| Formula | Symmetry | Functional | Result |
|---|---|---|---|
| Sc3RuPd2Ga3 | P-62m | r²SCAN | occupation n_4s per Ga atom 1.2; band center ε_4s − E_F of occupied Ga states -6.65 eV; occupation n_4p per Ga atom 2.4; band center ε_4p − E_F of occupied Ga states -2.69 eV |
| C3H10NI | P21/m | r2SCAN+rVV10 | occupation n_2p per C atom 3.1; occupied C 2p band centre relative to the VBM -5.50 eV; occupation n_1s per H atom 0.7; occupied H 1s band centre relative to the VBM -5.78 eV; occupation n_2p per N atom 2.9; occupied N 2p band centre relative to the VBM -7.20 eV |
| CaSc2Te4 | P2/m, no. 10 | r2SCAN+rVV10 | occupation n_3d per Sc atom 1.7; occupation n_5s per Te atom 1.8; occupied Te 5s band centre relative to the VBM -10.87 eV; occupation n_5p per Te atom 4.8; occupied Te 5p band centre relative to the VBM -2.46 eV |
| HfTiRuRh | P4mm, no. 99 | r²SCAN | occupation n_4d per Rh atom 8.3; band center ε_4d − E_F of occupied Rh states -3.57 eV |
| HoCuGe | P63/mmc, no. 194 | r²SCAN | occupation n_5d per Ho atom 2.1; band center ε_5d − E_F of occupied Ho states -2.95 eV; occupation n_3d per Cu atom 9.7; band center ε_3d − E_F of occupied Cu states -3.61 eV; occupation n_4s per Ge atom 1.4; band center ε_4s − E_F of occupied Ge states -9.17 eV |
| RbScSiSe4 | P21/m | r2SCAN+rVV10 | occupation n_4p per Rb atom 6.0; occupied Rb 4p band centre relative to the VBM -10.89 eV; occupation n_3d per Sc atom 1.5; occupation n_3p per Si atom 2.3; occupation n_4p per Se atom 4.7; occupied Se 4p band centre relative to the VBM -2.33 eV |
| HfNi15Sb4 | P4/mmm, no. 123 | r²SCAN | occupation n_5p per Sb atom 3.6; band center ε_5p − E_F of occupied Sb states -5.49 eV |
| Ag6Zn3Al2 | R-3m, no. 166 | r²SCAN | occupation n_4d per Ag atom 9.8; band center ε_4d − E_F of occupied Ag states -5.35 eV; occupation n_3d per Zn atom 10; band center ε_3d − E_F of occupied Zn states -7.78 eV; occupation n_3p per Al atom 2.4; band center ε_3p − E_F of occupied Al states -4.08 eV |
| MgZrCo | Cmcm, no. 63 | r²SCAN | occupation n_4d per Zr atom 3.3; band center ε_4d − E_F of occupied Zr states -2.03 eV; occupation n_3d per Co atom 7.9; band center ε_3d − E_F of occupied Co states -1.83 eV |
| ZrTi2PdN | P4/mmm, no. 123 | r²SCAN | occupation n_2p per N atom 4.1; band center ε_2p − E_F of occupied N states -5.36 eV |
| Fe3GaB | C2/m | r²SCAN | occupation n_3d per Fe atom 6.7; band center ε_3d − E_F of occupied Fe states -2.93 eV; occupation n_4s per Ga atom 1.2; band center ε_4s − E_F of occupied Ga states -7.13 eV; occupation n_4p per Ga atom 2.5; band center ε_4p − E_F of occupied Ga states -4.13 eV |
| C14H15NO7 | P21, no. 4 | r2SCAN+rVV10 | occupation n_2p per N atom 3.7; occupied N 2p band centre relative to the VBM -3.83 eV |